{"formula": "Ba3Si3ON5Cl", "sg": "Cc", "xc": "r2SCAN meta-GGA", "N 2p orbital occupancy per atom": 4.6, "N 2p-band center vs. VBM (occupied states) [eV]": -2.79, "Cl 3p orbital occupancy per atom": 5.7, "Cl 3p-band center vs. VBM (occupied states) [eV]": -3.93}
{"formula": "copper indium germanide Cu2InGe", "sg": "P21/m, #11", "xc": "r2SCAN meta-GGA", "minimum Cu–Ge interatomic distance [angstrom]": 2.47, "minimum Cu–In interatomic distance [angstrom]": 2.72}
{"formula": "Tl3Mg2CoF9", "sg": "P-3m1", "xc": "r2SCAN+U", "absolute value of eQV_zz/h at the cobalt nucleus [MHz]": 91.0, "highest Co NQR frequency [MHz]": 19.5}
{"formula": "copper magnesium nickel oxide CuMg30NiO32", "sg": "P4/mmm, #123", "xc": "r2SCAN+U", "energy above the convex hull [meV per atom]": 7, "D_calc [g/cm^3]": 3.81}
{"formula": "InAlF4", "sg": "I4/mcm", "xc": "r2SCAN shifted to the HSE06 gap", "direct optical absorption onset E_onset at 1 μm⁻¹ [eV]": 4.05, "theoretical offset of the absorption onset above the band gap [eV]": 0.32, "direct optical absorption onset E_onset at 10 μm⁻¹ [eV]": 4.10, "coefficient of direct absorption for 589 nm light [per μm]": 0.00, "ideal PCE at 0.5 μm absorber thickness (direct transitions only) [%]": 0.0}
{"formula": "copper cadmium fluoride CuCdF4", "sg": "I4/mcm, #140", "xc": "r2SCAN shifted to the HSE06 gap", "refractive index n (λ → ∞)": 1.55, "optical permittivity ε_opt": 2.40, "refractive index at 589 nm": 1.56, "double refraction at long wavelengths": 0.026, "birefringence value (Δn) at λ = 589 nm": 0.028, "constringence": 75}
{"formula": "thortveitite-type indium germanate", "xc": "r2SCAN meta-GGA", "C46 [GPa]": 5.0}
{"formula": "Fe3Mn2O24P6Ti", "sg": "P1, #1", "xc": "r2SCAN+U", "enthalpy of formation [eV per atom]": -2.36}
{"formula": "O5PPu", "sg": "Pnma, #62", "xc": "r2SCAN+U", "enthalpy of formation [eV per atom]": -2.73}
{"formula": "potassium mercury plutonium oxide K4HgPu3O12", "sg": "P-1, #2", "xc": "r2SCAN+U", "energy above the convex hull [meV per atom]": 43, "D_calc [g/cm^3]": 6.86}
{"formula": "AtClEu", "sg": "Pnma, #62", "xc": "r2SCAN+rVV10", "minimum Eu–Cl interatomic distance [angstrom]": 2.96, "minimum Eu–At interatomic distance [angstrom]": 3.48}
{"formula": "Hf2CoRhAs2", "sg": "Pm", "xc": "r2SCAN meta-GGA", "valence-band separation E_v1 − E_v2 [eV]": 0.01}